- Li2MgSiO4 [P21/c]: r2SCAN meta-GGA (remark: without LO-TO splitting) top zone-centre optical mode 1034 cm-1
- AlTiO3 [#1]: r2SCAN+U and HSE06 static dielectric constant ε0 13.9
- RbFe(SO4)2 [#147]: r2SCAN+U average on-site harmonic force constant for rubidium 30 N/m, average on-site harmonic force constant for iron 252 N/m, average on-site harmonic force constant for sulfur 1211 N/m, average on-site harmonic force constant for oxygen 364 N/m
- Y3ZrRh4 [#123]: r2SCAN meta-GGA electron-phonon coupling strength 0.22, percentage of the electron-phonon coupling constant λ from the three lowest branches 37 %, critical temperature for superconductivity 0.00 K, anisotropic superconducting transition temperature 0.00 K, electronic specific heat coefficient γ including electron-phonon enhancement 11 mJ/(K² mol of formula units), D(EF) including both spins 0.48 per eV per atom
- Y3Au3Bi4 [I-43d]: r2SCAN+rVV10 and r2SCAN C11 130 GPa, C12 56.4 GPa, C44 40.7 GPa
- Cs2Ni3S4 [#69]: r2SCAN meta-GGA (remark: without LO-TO splitting) top zone-centre optical mode 375 cm-1
- GaSnMoO6 [#102]: r2SCAN+U and HSE06 static dielectric constant ε0 26.5
- ScVSbO6 [#15], at a temperature of 600 K: r2SCAN+U force from third-order IFCs as % of that from second-order IFCs at classical thermal displacements 20, 4ph percentage of the scattering rate of heat-carrying modes 6, coherences' conductivity κC as a percentage of total lattice thermal conductivity 21